GAM run on Cu2RhSe4 (space group P2/m), Cl_Se defect (next to 2 Cu and 2 Rh), 1 in every 16 substituted finished: average DOS within approximately ±0.4 eV of the Fermi level = 0.477 states/eV per atom
PBEsol run on HfNb2WN4 (space group P-6m2) (remark: without LO-TO splitting) finished: top zone-centre optical mode = 654 cm^-1
Tersoff (force field) run on SiGe2 (space group C222_1) finished: θD from the mean sound velocity = 274.9 K
rVV10 run on Sn5S8Se2 (space group P-3m1), Cl_S defect (site 3 of 4), 1 in every 24 substituted (remark: doubtful) finished: total magnetization of the cell = 0.235 μB, maximum atom-resolved spin moment = 0.023 μB
PBEsol run on Ga4B3As7 (space group Cm), v_Ga× defect (site 3 of 4), pure-element reservoirs, 42-atom supercell (remark: doubtful) finished: formation energy = 1.79 eV
r2SCAN run on Cr3Si (space group Pm-3n), Na substituting for Cr, 1 in 24 (remark: doubtful) finished: average DOS within approximately ±0.4 eV of the Fermi level = 0.647 states/eV per atom, degree of spin polarisation around EF = 3.88 %, total magnetization of the cell = 1.078 μB, maximum atom-resolved spin moment = 1.736 μB
r2SCAN run on SrTiVO5 (space group C2/c) (remark: doubtful: differences from other cells or methods may come from unequal k-meshes, smearings or other settings) finished: maximum atom-resolved spin moment = 0.704 μB
r2SCAN run on GeSi11 (space group P31m), Al substituting for Si (site 5 of 5), 1 in 66 finished: calculated largest energy gap near the Fermi level = 0.543 eV, calculated E_LUMO − E_HOMO = 0.000 eV
PBEsol run on CaZn2 (space group P63/mmc) finished: average DOS within approximately ±0.4 eV of the Fermi level = 0.457 states/eV per atom
r2SCAN run on Pt2Ag3 (space group P4_2/m), (110)-oriented surface, film thickness 8.9 Å finished: surface formation energy = 1.61 J/m2
PBEsol run on CaSc4Ni5 (space group P4/mmm) (remark: without LO-TO splitting) finished: top zone-centre optical mode = 303 cm^-1
r2SCAN run on Mn2CoAl (space group F-43m), W substituting for Mn (next to 4 Co and 4 Mn), 1 in 16 finished: total magnetization of the cell = 63 μB, maximum atom-resolved spin moment = 3.799 μB
r2SCAN run on LiZrRhPb (space group F-43m), (110)-oriented surface, film thickness 9.2 Å finished: surface formation energy = 1.44 J/m2
SevenNet-0 (machine-learned potential) run on Cu3Ge (space group P6_3/mmc), Ag_Cu defect, 1 in every 18 substituted finished: substitutional energy = 0.38 eV
HSE06 run on Hf4NbC5 (space group C2/m), v_Hf× defect (site 1 of 2), 30 atoms per supercell finished: average DOS within approximately ±0.4 eV of the Fermi level = 0.263 states/eV per atom
HSE12s run on MgSc2Ni (space group P4/mmm), (110)-oriented surface, film thickness 9.0 Å (remark: doubtful: it includes the strain energy of another functional's geometry) finished: surface formation energy = 1.20 J/m2
BEEF-vdW run on Hf2ZnSi (space group P2_1/m), (010)-oriented surface, film thickness 9.2 Å finished: calculated bandgap energy = 0.00 eV
HISS run on In3AsSSe2 (space group Pmn2_1), (100)-oriented surface, film thickness 6.2 Å (remark: doubtful: it includes the strain energy of another functional's geometry) finished: surface formation energy = 0.47 J/m2
r2SCAN run on AuCu5Sn5Bi (space group P1), Cu_Sn× defect (site 2 of 5), 24 atoms per supercell finished: average nearest-neighbor outward relaxation at the defect site = -0.079 Å, maximum change in position of a host atom = 0.221 Å
MACE-MPA-0 (machine-learned potential) run on MnFe2Pt8 (space group C2/m) finished: modulus of rigidity (Hill average) = 81.77 GPa, E_VRH = 218.2 GPa, Poisson's ratio (Voigt–Reuss–Hill average) = 0.334, polycrystalline longitudinal sound velocity = 4.343 km s⁻¹, transverse sound velocity vt of the polycrystalline aggregate = 2.167 km s⁻¹, θD from the mean sound velocity = 293.7 K
HSE12s run on Ta5NbAs3P3 (space group P3m1), O_i× defect, 36 atoms per supercell finished: average DOS within approximately ±0.4 eV of the Fermi level = 0.122 states/eV per atom
HISS run on Mg2Cd3S5 (space group R-3m) finished: calculated bandgap energy = 2.54 eV
PBEsol run on Y4Ir3Au (space group P4/mmm) finished: volume = 20.1 Å³/atom
PBEsol run on La6Ga2NO (space group Fm-3m), La_i× defect, pure-element reservoirs, 30-atom supercell finished: formation energy = 3.08 eV